ordered Hg0.4Zn0.6Se0.4S0.4Te0.2 (space group #6) by HSE06 (remark: doubtful: it includes the strain energy of another functional's geometry) -> E_mix (ref. Hg2Zn3Se4Te and Hg2Zn3S4Te, both R3m) 4.096 meV per atom